Computed values

With DFT-r2SCAN, we obtain for the (11-2) surface of Na2HfTeO6 (P21/c) a surface energy of 1.53 J/m2.
With DFT-r2SCAN, we obtain for the (001) facet of Al7Co2Ga3Zr2 (Cmm2) (non-spin-polarized) a surface energy of 1.40 J/m2.
With r2SCAN+rVV10, we obtain for the (103) facet of defect chalcopyrite CdGa2S4 (I-4) a surface energy of 0.77 J/m2.
Calculations on the (10-4) surface of LaSiO3 (P21/c) with DFT-r2SCAN yield a surface energy of 1.01 J/m2.
Calculations on the (0001) facet of CsGa8Pt5 (P-3m1) with RPBE yield a surface energy of 0.02 J/m2.
Calculations on the (011) facet of Cl8GeH8S8Zn7 (P1) with DFT-r2SCAN (remark: may be polar) yield a surface energy of 0.30 J/m2.
With DFT-r2SCAN, we obtain for the (211) facet of B3OsRu2Zr3 (Pmma) a surface energy of 2.68 J/m2.
With r2SCAN+rVV10, we obtain for the (0001) facet of As3Ba4CsLi3 (P-6m2) a surface energy of 0.20 J/m2.
With DFT-r2SCAN, we obtain for the (01-12) surface of Mg2Ni3Ga (R-3m) (no spin) a surface energy of 1.70 J/m2.
Calculations on the (021) surface of WPt3 (Pmmn) with DFT-r2SCAN yield a surface energy of 2.16 J/m2.
Calculations on the (012) surface of GdIn12Al3F24 (Fmmm) with DFT-r2SCAN (remark: perhaps lowered by a distortion) yield a surface energy of 0.01 J/m2.
Calculations on the (201) facet of La6O10 (C2/m) with DFT-r2SCAN yield a surface energy of 0.87 J/m2.